First-principles data

We ran r2SCAN meta-GGA on Sc15CrC8 (P3m1) and found that its net moment is 0.2 μB per atom. We ran r2SCAN meta-GGA on RbSmO2 (R-3m) (remark: 4f moments left out) and found that its net moment is 0.0 μB per atom.